Computed values

Crystal & Symmetry & System & Functional & Remark & Magnetization M [μB per atom] \\
\hline
FeBi2 & I4/mcm & - & HSE12 & - & 0.95 \\
RhNi3Ag2 & P1 & - & DFT-r2SCAN & doubtful: the cells may differ in a second way, such as a distortion that only some of them made, so their differences needn't come from the stated change & 0.47 \\
cubic WMn2Si (110) surface & Fm-3m, no. 225 & 6.1 Å thick & DFT-PBEsol & - & 0.34 \\
rhombohedral KOsF6 (11-20) surface & R-3, no. 148 & 11.3 Å thick & optPBE-vdW & - & 0.38 \\
monoclinic TlNi3O6 (100) surface & C2/m, no. 12 & 9.4 Å thick & GAM & - & 0.20 \\
Li2RuBr6 & R-3 & - & HLE16 & - & 0.22 \\
ThCrS3 & Pnma & (001) surface, 5.8 Å film & DFT-HSE06 & not the ground state & 0.80 \\
cubic Cs3CrF6 & Fm-3m, no. 225 & - & r2SCAN+rVV10 & - & 0.30 \\